Computed values

With optB88-vdW on rev-vdW-DF2 geometries, we obtain for an ordered monolayer of the sulfonic acid C12H26O3S (R-SO3H → RSO3* + H*, R = dodecyl, H* on a surface anion) on pristine (11̄02) face of the α polymorph of Al₂O₃ (4.11 molecules per nm², 1 per cell) (remark: not checked against measurements) a ΔE_rxn per molecule (vs uncoated surface + gas, negative if favourable) of -4.82 eV.
With r²SCAN molecular dynamics, we obtain for the recoil ejection of SiI from the surface of (111) face of silicon with I at a coverage of 7.8 nm⁻² substituting for H in an original termination of one H per outermost atom (kick along the outward normal to the group SiI as a whole, which has 3 Si-Si bonds to the surface and whose Si lies 2.45 Å below the highest atom, 1.15 nm² cell at 0 K, one trajectory after a recoil of 29.07 eV) a trajectory angle to the surface normal upon detachment of the silicon of 7 deg, a lateral translational energy of Si upon detachment from the surface of 0.02 eV, a slab kinetic energy at the moment of Si escape of 1.04 eV and a maximum atomic displacement in the slab as the Si atom clears the surface of 0.51 Å.